cubic perovskite KMnF3: calculated and measured properties

### Néel temperature
| source | value | notes |
|---|---|---|
| r2SCAN+U fit to orders, Monte Carlo | 88 K | calculated |
| r2SCAN+U | 87 K | calculated |
| expt. | 88.06 K | neutron scattering |
| expt. | 88 K | neutron scattering |

### Longitudinal speed of sound
| source | value | notes |
|---|---|---|
| r2SCAN meta-GGA | 5.756 km/s | calculated |
| GGA-PBEsol | 5.57 km/s | calculated |
| GGA-PBE | 5.422 km/s | calculated |
| r2SCAN+U | 5.73 km/s | calculated |
| PET-OMat-S+D3(BJ) (machine-learned potential) | 5.615 km/s | calculated |
| PET-OMat-S (machine-learned potential) | 5.507 km/s | calculated |
| SevenNet-0 (machine-learned potential) | 5.274 km/s | calculated |
| expt. | 5.62 km/s | perovskite structure, polycrystal |
| expt. | 5.581 km/s | cubic perovskite, 298 K, Hill average of single-crystal elastic constants, ultrasonic pulse |

### Electronic dielectric constant
| source | value | notes |
|---|---|---|
| HSE06 hybrid DFT | 2.16 | calculated |
| r2SCAN+U and HSE06 | 2.16 | calculated |
| r2SCAN+U shifted to the HSE06 gap | 2.16 | calculated |
| expt. | 2.07 | infrared reflection |
| expt. | 2.1 | cubic perovskite |